| Compound | Case | Method | Remark | Result |
|---|---|---|---|---|
| reaction Ru(Me-amd)2(CO)2* → Ru(Me-amd)2(CO)* + CO* on Ru(0001) precovered with 15.7 Zn per nm² | 1.59 nm² cell, Me-amd: N,N'-dimethylacetamidinate | rev-vdW-DF2 | this method missed its lab check on clean surfaces' barriers | activation energy from the adsorbed reactant 1.18 eV; E$_{TS}$ − E(gas-phase reactant) 0.60 eV |
| reaction Rh(Me-amd)(CO)2* → Rh(CO)2* + Me-amd* on Rh(111) precovered with 1.9 Me-amd per nm² | 1.57 nm² cell, Me-amd: N,N'-dimethylacetamidinate | optB88-vdW//rev-vdW-DF2 | the same calculation in rev-vdW-DF2 missed its lab check on clean surfaces' barriers; the saddle has no imaginary mode on a rigid slab; the saddle is mainly another motion than the bond's breaking | activation energy from the adsorbed reactant 0.05 eV; E$_{TS}$ − E(gas-phase reactant) -3.38 eV |
| bond-breaking step MoCl$_{5}$* → MoCl$_{4}$* + chlorine adatom on molybdenum (321) with a preadsorbed CH$_{3}$ density of 7.2 nm⁻² | supercell area of 1.11 nm² | optB88-vdW//rev-vdW-DF2 | the same calculation in rev-vdW-DF2 missed its lab check on clean surfaces' barriers; the layer rearranges into a higher form than its reference, and a lower one may exist; the search may have missed a lower arrangement of the layer | activation energy from the adsorbed reactant 0.23 eV; E$_{TS}$ − E(gas-phase reactant) -2.29 eV |
| the reaction CNH2* → NH2* + C* on Al/Cu-terminated θ-CuAl2(101) | - | RPBE//rev-vdW-DF2 | - | activation energy from the adsorbed reactant 0.71 eV |
| bond-breaking step IrF$_{6}$* → IrF$_{5}$* + F* on hydrogen-precovered iridium (211), 5.5 H nm⁻² | supercell area of 1.09 nm² | rev-vdW-DF2 | this method missed its lab check on clean surfaces' barriers | activation energy from the adsorbed reactant 0.24 eV; E$_{TS}$ − E(gas-phase reactant) -1.82 eV |
| reaction MoH2Cp2* → MoHCp2* + H* on Si-terminated tetragonal MoSi2(112) precovered with 4.8 CH3 per nm² | supercell area of 1.65 nm² | rev-vdW-DF2 | this method missed its lab check on clean surfaces' barriers; the surface itself rearranges; the layer rearranges into a higher form than its reference, and a lower one may exist | activation energy from the adsorbed reactant 0.88 eV; E$_{TS}$ − E(gas-phase reactant) 0.44 eV |
| reaction Al(CH3)2Cl* → Al(CH3)Cl* + CH3* on Al-terminated RuAl(100) precovered with 2.5 acac per nm² | 1.61 nm² cell, acac: acetylacetonate | RPBE//rev-vdW-DF2 | the saddle has no imaginary mode on a rigid slab | activation energy from the adsorbed reactant 1.18 eV |